Simulation summary

Fe4Ir (space group I4/m), (110) surface, 13.7 Å film by PBEsol -> total magnetic moment per atom 2.1 μB per atom